Task: estimate the r²SCAN result for a neutral nickel vacancy (VNi) (site 1 of 2) in tetragonal Sc-Pd-Ni compound Sc5PdNi4 (space group P4/mmm, No. 123) (supercell size: 40 atoms).
Answer: average displacement of first-nearest-neighbor atoms away from the defect site -0.014 Å and max. displacement of host atoms 0.113 Å

Task: estimate the r²SCAN+rVV10 result for triclinic WInOBr4 (space group P-1, No. 2).
Answer: D_calc 5.895 g/cm^3, mean nearest-neighbour (NN) spacing 2.446 Å and average distance between In and its 8 nearest neighbours 3.281 Å

Task: estimate the r²SCAN result for the (11-20) rhombohedral Ca-Pd-Cu-Zn compound CaPdCuZn surface (space group R3m, No. 160) (4.3 Å thick).
Answer: γ_surf 1.1 J m-2

Task: estimate the N12-SX result for the (100) tetragonal TbOCl surface (space group P4/nmm, No. 129) (3.9 Å thick).
Answer: theoretical band-gap energy 5.5 eV

Q: What does PBEsol give for a neutral copper vacancy (VCu) in tetragonal silver copper iodide AgCu2I4 (space group P-42m, No. 111) (supercell size: 28 atoms)?
A: The DOS near EF (about ±0.4 eV) is 0.817 states/eV per atom.

Q: What does PBEsol give for tetragonal cesium technetium oxide Cs3TcO4 (space group I-42m, No. 121)?
A: The theoretical band-gap energy is 0.8 eV.

Q: What does PBEsol give for the (100) surface of RhNi (space group I41/amd) (5.4 Å film)?
A: The DOS near EF (about ±0.2 eV) is 1.849 states/eV per atom, the spin polarization near EF is 4.15 % and the maximum local spin moment is 0.574 μ_B.

Q: What does r²SCAN0 give for monoclinic Mg3Zn3S4Se2 (space group Cm, No. 8)?
A: The theoretical max. energy gap near EF is 4.354 eV and the theoretical energy of the lowest unoccupied state relative to the highest occupied state is 4.354 eV.

Task: estimate the HSE06 result for the (110) tetragonal calcium lead telluride Ca4PbTe5 surface (space group I4/mmm, No. 139) (9.5 Å thick).
Answer: electron affinity χ 3.0 eV

Task: estimate the HSE06 result for MgYSn2 (space group I-42m).
Answer: DOS near EF (about ±0.4 eV) 0.210 states/eV per atom

Task: estimate the BEEF-vdW result for tetragonal Cd4ZnS4Te (space group I-4m2, No. 119) (remark: doubtful: it includes the strain energy of another functional's geometry).
Answer: ΔEf -0.6 eV/atom

Task: estimate the r²SCAN result for Si substituting for Al in Ta2NiAl3 (space group R-3m) (1 in 12).
Answer: energy of substitution -0.4 eV

Task: estimate the HSE12s result for the (010) monoclinic Sc6Te3SeS2 surface (space group C2/m, No. 12) (17.4 Å thick) (remark: doubtful: it includes the strain energy of another functional's geometry).
Answer: γ_surf 1.0 J m-2

Q: What does LDA give for monoclinic Ge6As4SbP (space group Cm, No. 8) (remark: doubtful: it includes the strain energy of another functional's geometry)?
A: The mixing energy relative to Ge3As2P and Ge3As2Sb in the C2/m structure is 5.784 meV atom⁻¹.

Task: estimate the MACE-MPA-0+D3(BJ) (machine-learned potential) result for a 2D form of monoclinic In2Sb4Te9 (space group Cm, No. 8) (1-layer slab).
Answer: ΔEf -0.1 eV/atom

Task: estimate the r²SCAN result for a (110) film of V2Mo (about 11 Å thick, with Nb for the outermost V).
Answer: theoretical band-gap energy 0.0 eV